DFT results

* RbIn2TaCl8 (P2/m, monoclinic): r2SCAN+rVV10 mean electron mass 1.70 electron masses
* CaCu2O4 (Pmna, orthorhombic): HSE06 hybrid DFT computed band gap 2.50 eV
* VSb3(PO4)6 (R3, rhombohedral): r2SCAN+U bulk over shear modulus 1.46, longitudinal sound speed 6.09 km/s, transverse sound speed 3.65 km/s, mean sound speed 4.04 km/s, Debye temperature 510 K, minimum lattice thermal conductivity 1.3 W/(m K)
* Rb6AuI3Cl2 (C2/m, monoclinic): r2SCAN+rVV10 electrons per atom (filled shells, Rb 4p) 6.0, band centre from the valence band top (filled shells, Rb 4p) -9.69 eV, electrons per atom (filled shells, Au 5d) 10, band centre from the valence band top (filled shells, Au 5d) -1.02 eV, electrons per atom (filled shells, I 5p) 5.7, band centre from the valence band top (filled shells, I 5p) -0.75 eV
* Fr4CdNi3F12 (R-3m, rhombohedral): r2SCAN+U shifted to the HSE06 gap refractive index at 589 nm (across c) 1.63, refractive index at 589 nm (along c) 1.64
* NbCoRu (C2/m): r2SCAN meta-GGA resistivity times mean free path along worst axis 17.9 ×10⁻¹⁶ Ω m²
* Rb3ScSb2 (Ibam, orthorhombic): r2SCAN+rVV10 electrons per atom (filled shells, Sb 5p) 4.5, band centre from the valence band top (filled shells, Sb 5p) -1.11 eV
* Pb3Ga2I8 (C2/m, monoclinic): r2SCAN+rVV10 mean Bader basin volume (Pb) 26.7 Å³, mean Bader basin volume (Ga) 26.7 Å³, mean Bader basin volume (I) 50.0 Å³
* LiCa2MnH6 (Fm-3m): r2SCAN shifted to the HSE06 gap refractive index at long wavelengths 2.12, electronic permittivity 4.49, refractive index at 589 nm 2.19, Abbe number 21, onset of direct absorption at 1 per μm 3.84 eV, computed onset above band gap 0.27 eV
* KBi(NH3) (Cm): HSE06 hybrid DFT computed band gap with spin-orbit coupling 0.00 eV
* ScNi2Zn (Fm-3m, cubic): r2SCAN meta-GGA energy of formation -0.40 eV per atom
* CsN3O4 (Pca21): r2SCAN shifted to the HSE06 gap onset of direct absorption at 1 per μm 4.60 eV, computed onset above band gap 0.00 eV, onset of direct absorption at 10 per μm 4.63 eV, direct absorption at 589 nm 0.00 per μm, efficiency of an ideal solar cell 0.5 μm thick by direct absorption 0.0 %